Within SevenNet-0 (machine-learned potential), Cu3Co (space group Pmmm) is found to have a softest optical mode frequency at q = 0 (negative if unstable) of 94.34 1/cm.
Within r²SCAN, VFeIrPt (space group Pmmm) (remark: doubtful) is found to have a softest optical mode frequency at q = 0 (negative if unstable) of 93.99 1/cm.
ScCd2 (space group P6/mmm) (on the lattice of ScZn2) was studied in HSE12s, where its softest optical mode frequency at q = 0 (negative if unstable) equals 32.27 1/cm.
Sr2AgAuO4 (space group C2/m) (+1% biaxial strain in the (100) plane, other dimensions held) was studied in PET-OMat-S (machine-learned potential), where its softest optical mode frequency at q = 0 (negative if unstable) equals 52.75 1/cm.